an MFM capacitor at V = 0 (film: Pca21 HfO2 (001), both electrodes: Ru (0001)) (8 cation planes thick, hcp Ru strained to fit the film, abrupt single-domain model, polarization counted from cubic fluorite) was studied in TASK on r2SCAN+rVV10 geometries (remark: the same calculation in r2SCAN+rVV10 missed its lab check; the electrode is strained by up to 6.4%; includes any change in the interface's bonding), where its change in electron barrier height on polarisation reversal (pointing away from the electrode minus towards it) equals -0.28 eV. Within r2SCAN molecular dynamics, the recoil ejection of Si(NH2) from the surface of β-Si3N4(0001) with 6.0 NH2 and 6.0 NH per nm² (kick along the outward normal to the group Si(NH2) as a whole, which has 3 Si-N bonds to the surface and whose Si lies 2.27 Å below the highest atom, 1.50 nm² cell at 0 K, one trajectory after a recoil of 22.62 eV) is found to have a maximum slab-atom displacement d_max as the Si(NH2) clears the surface of 1.71 Å.